DFT results

r²SCAN gives a two-dimensional (2D) nanosheet of tantalum(IV) selenide (TaSe2) (isotropic in-plane strain of +1.2%) a work function of 5.6 eV.
GGA-PBEsol predicts that a two-dimensional (2D) nanosheet of PdTaNbSe6 (fixed PdTaNbS6 cell) has a work function of 5.1 eV.
PW91 gives a two-dimensional (2D) nanosheet of NbWS2Se2 a work function of 5.7 eV.
AM05 predicts that a two-dimensional (2D) nanosheet of NbWS4 has a work function of 6.0 eV.
GGA-PBEsol predicts that a two-dimensional (2D) nanosheet of VPBr (isotropic in-plane strain of +2%) (remark: doubtful) has a work function of 4.2 eV.
MS2 gives a two-dimensional (2D) nanosheet of nickelous oxide (NiO) (isotropic in-plane strain of +1%) a work function of 4.8 eV.
GGA-PBEsol predicts that a two-dimensional (2D) nanosheet of MoVSe4 has a work function of 5.4 eV.
PBE+SOC gives a sheet of MoReS2Se2 (+1% biaxial strain in its plane) (remark: doubtful) a work function of 4.7 eV.
LDA predicts that a two-dimensional (2D) nanosheet of PbTiTe3 (remark: doubtful) has a work function of 4.9 eV.
GGA-PBEsol gives a sheet of GeGaSbTe4 (remark: doubtful) a work function of 4.6 eV.
rSCAN predicts that a sheet of VOCl has a work function of 5.6 eV.
LDA predicts that a two-dimensional (2D) nanosheet of GeSc2Se4 (isotropic in-plane strain of +1.5%) (remark: doubtful) has a work function of 5.4 eV.
LDA predicts that a two-dimensional (2D) nanosheet of Mo3SnTe8 (isotropic in-plane strain of +1.2%) (remark: doubtful) has a work function of 4.8 eV.
GGA-PBE predicts that a sheet of TeMoO6 (remark: doubtful) has a work function of 9.4 eV.
GGA-PBEsol predicts that a sheet of NiFePBr (+1.6% uniaxial strain in its plane, at right angles to a shortest lattice vector) (remark: doubtful) has a work function of 4.8 eV.
GGA-PBE predicts that a two-dimensional (2D) nanosheet of TaMoSe4 has a work function of 5.4 eV.
r²SCAN predicts that a two-dimensional (2D) nanosheet of HfTaS2Te2 has a work function of 4.7 eV.
revPBE gives a two-dimensional (2D) nanosheet of Nb2SnMoS8 a work function of 5.9 eV.
GGA-PBE predicts that a two-dimensional (2D) nanosheet of ordered GeSTe0.5Se0.5 (remark: doubtful) has a work function of 4.9 eV.
HSE06 gives a sheet of LiGaSSe (remark: doubtful: this k-mesh is coarse for a metal) a work function of 6.5 eV.
GGA-PBEsol gives a two-dimensional (2D) nanosheet of molybdenum(IV) selenide (MoSe2) (isotropic in-plane strain of -1.5%) a work function of 5.0 eV.
GGA-PBEsol gives a two-dimensional (2D) nanosheet of TiMo3S6Se2 a work function of 5.8 eV.
HSEsol predicts that a two-dimensional (2D) nanosheet of InGaSTe2 (remark: doubtful: this k-mesh is coarse for a metal) has a work function of 5.0 eV.
r²SCAN gives a two-dimensional (2D) nanosheet of V3SnS8 a work function of 5.9 eV.